* F-terminated m-HfO2(-111) (18.3 F nm⁻²), F atom (in a molecule with no bond to the surface; bonded to Cl; F-Cl 1.63 Å) of intact adsorbed ClF3, coverage 0.76 per nm²: PBEsol ΔSCF on r2SCAN+rVV10 geometries (remark: its lab check passed, but had no case like this; the surface is metastable, as it has a lower form; partly dissociated, with a bond stretched by over 18%; a bond of the surface opens; less sure, as electrons probably drifted into a level that the hole pulls down) core-level F 1s binding energy (from the vacuum level of the adsorbate-free surface, calibrated to one measured line) 693.72 eV